compound, symmetry, system, theory, remark, result
free-standing (101) slab of tetragonal (P42/nmc) Hf₀.₅Zr₀.₅O₂ with 4 cation layers, -, "indexing cell: 3.6 × 3.6 × 5.2 Å, cation order: alternating Hf/Zr planes, adsorbates: none", r2SCAN+rVV10, not checked against measurements, mean bond length of O bound to 3 cations (at the face with the higher vacuum level) 2.23 Å; mean Bader charge of O bound to 3 cations (at the face with the higher vacuum level) -1.34 e; mean bond length of O bound to 4 cations (at the face with the higher vacuum level) 2.20 Å; mean Bader charge of O bound to 4 cations (at the face with the higher vacuum level) -1.34 e
the gas-phase reaction Ru(C2H5)Cp(CO) + Si(OH)3(Si(OH)3) → Ru(Si(OH)3)2(C2H5)Cp(CO), -, "second reactant: a molecular model of an oxygen vacancy, which is an Si-Si bond; surface modeled: silica", transition-state theory with Eckart tunneling on PW6B95-D3(BJ)//ωB97X-D3(BJ), not checked against measurements, "log10 of the rate constant in cm³ molecule⁻¹ s⁻¹ (100 °C, high-pressure limit) -26.1; log10 of the rate constant in cm³ molecule⁻¹ s⁻¹ (200 °C, high-pressure limit) -24.2; log10 of the rate constant in cm³ molecule⁻¹ s⁻¹ (300 °C, high-pressure limit) -23.0; log10 of the rate constant in cm³ molecule⁻¹ s⁻¹ (400 °C, high-pressure limit) -22.2"
Ar + Zr system (two neutral atoms in free space), -, "lowest electronic state found, positive when Zr carries the partial positive charge", scalar-relativistic r2SCAN, -, dipole moment (1.2 Å apart) -0.54 D; dipole moment (1.3 Å apart) 0.11 D; dipole moment (1.4 Å apart) 0.29 D; dipole moment (1.5 Å apart) 0.21 D; dipole moment (1.6 Å apart) -0.68 D; dipole moment (1.8 Å apart) -1.32 D
amorphous Si3N4 with 4.3 NH2 and 4.3 NH per nm², -, "methoxo(methyl)bis(methylcyclopentadienyl)hafnium adsorbed, 1.16 nm² cell", r2SCAN+rVV10, one patch of a glass that a learned potential made; the slab has a lower form, "change in the cell's dipole moment on adsorption (positive if its positive end points outward) 0.18 e Å; zero-point correction to the adsorption energy 0.05 eV; harmonic entropy of adsorption (250 °C, 1 bar) -227 J/(mol K)"
Ru, P6₃/mmc, "free-standing (101̄0) slab, 3.05 nm thick,, 26 atomic layers, both surfaces Ru-terminated and cleaved 0.78 Å above the next layer, T = 300 K, transport along [0001]", r²SCAN, "not checked against measurements; magnetic here, unlike the bulk, perhaps spuriously; functionals differ widely on its moments", ballistic conductance per width 46.4 G₀/nm; ballistic conductance per cross-sectional area 1.18 ×10¹⁵ S/m²; ratio to the bulk's ballistic conductance per area 0.702; ratio to the bulk's conductivity (at the same constant relaxation time) 0.502; share of the ballistic conductance in the majority spin channel 51 %
graphite (0001), -, "one impact of a neutral 14 eV Ar atom, target at 0 K, bombarded at 45° to the normal, line of incidence 1.26 and 0.43 Å from two C atoms in the top surface plane", r2SCAN molecular dynamics, "not checked against measurements; one trajectory, not a mean", kinetic energy of the reflected Ar 6.06 eV; share of its energy that the reflected Ar keeps 43.3 %; exit angle of the reflected Ar (from the normal) 59 degrees; scattering angle of the reflected Ar (from its incident direction) 76 degrees
"thermal ALD of RuSi on Ru/Si-terminated CsCl-type RuSi(110) from Ru3(CO)12, then SiHCl3, then H2", -, "doses: 10 Pa for 2 s then 100 Pa for 10 s then 100 Pa for 10 s, with 5 s purges", a mean-field microkinetic model on r2SCAN+rVV10//rev-vdW-DF2 (worse than guessing on published processes), "this model missed its lab check; growth from the precursor alone may be false; the model has no sink for the precursor's carbon, so any that stays limits growth; unlimited, CVD-like growth from an endless supply of gas, off the film's composition, with solid C favoured", net Ru growth per cycle (200 °C) 110 atoms/nm²; net Si growth per cycle (200 °C) 3.3 atoms/nm²; net Ru growth per cycle (400 °C) 220000 atoms/nm²; net Si growth per cycle (400 °C) 51 atoms/nm²
CF₃CH₂⁻ + H dissociation channel of electron attachment to an isolated CH₃CF₃ molecule, -, "parent molecule: 1,1,1-trifluoroethane", ωB97M-V//ωB97X-D3(BJ), not checked against measurements, thermochemical threshold energy at 0 K 3.01 eV
corundum (Al₂O₃), -, "La_Al center, chemical potentials referenced to the elemental phases", rev-vdW-DF2 with HSE06 band edges, not converged with the cell's size; not checked against measurements, formation energy with Fermi level in mid gap 3.55 eV; most stable charge with Fermi level in mid gap 0.00 e
GaAs, -, "Sb_Ga center, q = +1, 1 unpaired spin, defect density 1e20 cm⁻³, without phonon-carrier scattering", HSE06 (partly with r2SCAN force constants) + T-matrix and Boltzmann transport, "the same calculation in r2SCAN missed its lab check on dopants that give free carriers; the defect's scattering is probably a little low; leaves out scattering by the defect's spin or reorientation; from a small supercell, whose images affect the defect strongly", reduction of the lattice thermal conductivity at 300 K 54 %; added thermal resistivity at 300 K 26 m K/kW
amorphous indium gallium zinc oxide with an atomic ratio of In:Ga:Zn = 1:3:6, -, "In atom (bonded to 5 O; 3.84 Å from the defect) at an O vacancy holding one H (charge +1; as H on metal; the missing O was bonded to 1 Ga and 3 Zn; nearest metals Ga at 1.7 Å, Zn at 2.1 Å, Zn at 2.4 Å, Zn at 2.8 Å and Zn at 3.3 Å)", LAK on r2SCAN geometries, "such values missed their lab check, which had only other elements; a learned potential made the glass; the sign means little, as η is near 1", quadrupole coupling C_Q of ¹¹⁵In 174 MHz
bare (100)-oriented silicon surface with asymmetric dimers in a primitive (2×2) pattern, -, "Si atom (bonded to O and 3 C) of intact adsorbed SiMe3(OH), 0.85 nm⁻² coverage", r2SCAN ΔSCF on r2SCAN+rVV10 geometries, "not checked against measurements; at best metastable, as a reacted form is lower", core-level Si 2p3/2 binding-energy shift (relative to Si bonded to O and 3 C in gaseous SiMe3(OH)) 0.61 eV; initial-state part of the Si 2p3/2 shift (relative to Si bonded to O and 3 C in gaseous SiMe3(OH)) 2.13 eV; final-state (screening) part of the Si 2p3/2 shift (relative to Si bonded to O and 3 C in gaseous SiMe3(OH)) -1.52 eV